Simulation summary

| Formula | Symmetry | System | Theory | Defect formation energy [eV] |
|---|---|---|---|---|
| Sn3Ge3N8 | R3 | neutral O_i defect, 28-atom cell, from the pure elements | PBEsol | -0.66 |